DFT results

r2SCAN predicts that a (110)-oriented surface of V-Co-Pt compound V5CoPt4 (space group P4/mmm) (thickness t = 5.6 Å) has a surface energy of 2.8 J/m².
PBEsol gives ordered Mg0.2Zn0.4Hg0.4S0.6Se0.4 (space group C2) a hole mass (harmonic mean over directions) of 0.236 m_e and an energy of mixing from MgZn4S3Se2 and MgHg4S3Se2 in the I-4m2 structure of 3.337 meV/atom.
r2SCAN gives a neutral vacancy on the vanadium sublattice (v_V) in V-Pd-Zn compound VPd9Zn2 (space group P4/mmm) (48 atoms per supercell) a mean outward shift of the defect site's first shell of neighbours of 0.022 Å and a largest shift of a host atom of 0.050 Å.
HSE06 gives a neutral vacancy on the O sublattice (V_O) (next to 2 Ga and 2 Mg) in ordered MgGa1.5Al0.5O4 (space group R3m) (28 atoms per supercell) a computed widest gap near the Fermi level of 3.034 eV and a computed gap between filled and empty levels of 3.034 eV.
WC gives MgYGe (space group I4/mmm) a computed band gap of 0.0 eV.
r2SCAN predicts that a neutral vacancy on the O sublattice (V_O) (next to 1 In and 1 Ti) in Ba3Ti2InO9 (barium titanium indium oxide) (space group P-3m1) (30 atoms per supercell) has a mean outward shift of the defect site's first shell of neighbours of 0.239 Å and a largest shift of a host atom of 0.318 Å.
PBEsol predicts that an Au atom occupying an Y lattice site (Au_Y) (site 2 of 4) in Ba3Y4O9 (barium yttrium oxide) (space group R3) (sublattice concentration 1/8) (remark: doubtful: the cell's symmetry or starting geometry may have kept it from a lower structure) has a net spin moment of the cell of 2 μB and a largest spin moment on one atom of 0.702 μB.
SevenNet-0 (machine-learned potential) gives a neutral vacancy on the Mg sublattice (V_Mg) in MgAl2Se4 (magnesium aluminum selenide) (space group P-42m) (relative to the pure elements, supercell of 28 atoms) a formation energy of 3.5 eV.